compound  space group  functional  volume [Å³/atom]
hexagonal Al<sub>4</sub>Ca<sub>3</sub>Sn<sub>2</sub>  P-62m  MACE-MPA-0 (machine-learned potential)  24